Computed values

[PBEsol] In2NP (#160): lattice parameter a = 3.818 Å, unit-cell edge length c = 19.15 Å
[PBEsol] Sn4As3P (Pm-3m), S substituting for As, 1 in 12: lattice parameter a = 5.669 Å, average distance from the dopant site to its 6 nearest neighbors = 2.839 Å, volume change per atom = -0.192 %
[rVV10] CuCrBr4 (#10), Te substitutional on Br (next to 1 Cr and 2 Cu), 1 in 16: lattice parameter a = 6.017 Å, b-axis length = 3.722 Å, unit-cell edge length c = 6.777 Å, average distance from the dopant site to its 3 nearest neighbors = 2.617 Å, volume change per atom = 1.734 %
[PBE] Ni3Ag3Al2 (#25), Cd substitutional on Al (site 1 of 2), 25% Cd: lattice parameter a = 4.431 Å, b-axis length = 5.536 Å, unit-cell edge length c = 4.762 Å, average distance from the dopant site to its 12 nearest neighbors = 2.756 Å, volume change per atom = 2.855 %